First-principles data

DD-PBE0 on HSE06 geometries gives selenium incorporated on the nitrogen sublattice (Se_N) in beta-trisilicon tetranitride (charge -2, spin 1/2, on the N site with 3 Si at a mean 1.74 Å, about C1 symmetry, nucleus: Si with 4 N at 1.69 to 1.75 Å, 5.53 Å from the atom with the most spin) (remark: this charge is never the stable one; the isotropic part lacks core polarization) a ²⁹Si isotropic hyperfine coupling constant of -19.3 MHz and an axial component b of the ²⁹Si hyperfine tensor (A∥ = a + 2b) of -1.01 MHz.
DD-PBE0 on HSE06 geometries gives manganese incorporated on the silicon sublattice (Mn_Si) in zinc-blende Si0.5Ge0.5 (an ordered alloy, charge +1, spin 1, about Td symmetry, nucleus: Si with 4 Ge at 2.40 Å, 7.86 Å from the atom with the most spin, mean of 12 alike) (remark: may be spin-contaminated; the isotropic part lacks core polarization) a ²⁹Si isotropic hyperfine coupling constant of 0.53 MHz and an axial component b of the ²⁹Si hyperfine tensor (A∥ = a + 2b) of 0.75 MHz.
DD-PBE0 on HSE06 geometries predicts that P on Si's site next to vanadium (V, which isn't a vacancy) on Si's site in 4H-SiC in P63mc (4H polytype, charge +1, spin 1/2, on the quasi-cubic site of Si and the quasi-cubic site of Si, about C1 symmetry, nucleus: Si with 4 C at 1.87 to 1.89 Å, 3.1 Å from the atom with the most spin) (remark: the isotropic part lacks core polarization) has a ²⁹Si isotropic hyperfine coupling constant of -27.4 MHz and an axial component b of the ²⁹Si hyperfine tensor (A∥ = a + 2b) of -2.06 MHz.
HSE06 gives N on Si's site next to Se on Si's site in diamond cubic Si in Fd-3m (charge 0, spin 1/2, about C3v symmetry, nucleus: Si with 3 Si at 2.33 to 2.35 Å and 1 Se at 2.42 Å, with the most spin, mean of 3 alike) (remark: the cell is far too small for this state; sensitive to the k-mesh; the isotropic part lacks core polarization) a ²⁹Si isotropic hyperfine coupling constant of -12.2 MHz and an axial component b of the ²⁹Si hyperfine tensor (A∥ = a + 2b) of -5.94 MHz.
DD-PBE0 on HSE06 geometries gives mercury incorporated on the silicon sublattice (Hg_Si) in alpha-quartz silicon dioxide in P3221 (charge -1, spin 1/2, about C2 symmetry, nucleus: Si with 4 O at 1.60 to 1.62 Å, 6.23 Å from the atom with the most spin, mean of 2 alike) (remark: the isotropic part lacks core polarization) a ²⁹Si isotropic hyperfine coupling constant of -1.20 MHz and an axial component b of the ²⁹Si hyperfine tensor (A∥ = a + 2b) of -0.26 MHz.
PBEsol on HSE06 geometries predicts that Co on Si's site in Si2N2O in Cmc21 (charge +1, spin 3, about C1 symmetry, nucleus: Si with 1 O at 1.61 Å and 3 N at 1.71 to 1.76 Å, 3.22 Å from the atom with the most spin, mean of 2 alike) (remark: not a gapped ground state in this method; the isotropic part lacks core polarization) has a ²⁹Si isotropic hyperfine coupling constant of 1.61 MHz and an axial component b of the ²⁹Si hyperfine tensor (A∥ = a + 2b) of -0.43 MHz.
r2SCAN on HSE06 geometries predicts that fluorine incorporated on the oxygen sublattice next to the hafnium vacancy (F_O–V_Hf) in hafnon (hafnium orthosilicate) (charge 0, spin 1/2, about C1 symmetry, nucleus: Si with 4 O at 1.60 to 1.69 Å, 1.69 Å from the atom with the most spin) (remark: this charge is never the stable one; the isotropic part lacks core polarization) has a ²⁹Si isotropic hyperfine coupling constant of 34.3 MHz and an axial component b of the ²⁹Si hyperfine tensor (A∥ = a + 2b) of -0.86 MHz.